calcium silver rhodium hydride (CaAgRhH6) [F-43m] | HSE06 | calculated widest gap near the Fermi level 3.406 eV | calculated gap between filled and empty levels 3.406 eV
K3H2GeNO3 [P-1], Si substituting for Ge, 1 in 4 | HSE06 | calculated widest gap near the Fermi level 4.771 eV | calculated gap between filled and empty levels 4.771 eV
Sc6GaN7 [I4/mmm] | r2SCAN+D3(BJ)+SOC | calculated widest gap near the Fermi level 0.436 eV | calculated gap between filled and empty levels 0.436 eV
α-cristobalite germanium oxide [P41212] | MGGAC | calculated widest gap near the Fermi level 4.617 eV | calculated gap between filled and empty levels 4.617 eV; vs measured: GeO2 (amorphous): optical gap 5.63 eV